{"formula": "MgPdO3", "sg": "R3c", "case": "(10-14) surface, ending in O over O and Pd", "xc": "r²SCAN", "work function [eV]": 7.5}